Calculated properties

With anisotropic Eliashberg theory in r2SCAN, we obtain for Ti₅ON₄ in P6₃/mmc a superconducting transition temperature from anisotropic Eliashberg theory in r2SCAN, including any correction for spin-orbit coupling of 13.0 K. Calculations on CuBe in Pm3̄m (spin-orbit: if heavy) with anisotropic Eliashberg theory in r2SCAN yield a superconducting transition temperature from anisotropic Eliashberg theory in r2SCAN, including any correction for spin-orbit coupling of 0.0 K. Calculations on Li₂Cu in Fmmm (spin-orbit: if heavy) with anisotropic Eliashberg theory in r2SCAN yield a superconducting transition temperature from anisotropic Eliashberg theory in r2SCAN, including any correction for spin-orbit coupling of 0.0 K. Calculations on YMg₄Zr₄ in I4/mmm (spin-orbit: if heavy) with anisotropic Eliashberg theory in r2SCAN yield a superconducting transition temperature from anisotropic Eliashberg theory in r2SCAN, including any correction for spin-orbit coupling of 3.9 K. With anisotropic Eliashberg theory in r2SCAN, we obtain for Sc₂H₂S in P3̄m1 (spin-orbit: if heavy) a superconducting transition temperature from anisotropic Eliashberg theory in r2SCAN, including any correction for spin-orbit coupling of 0.0 K.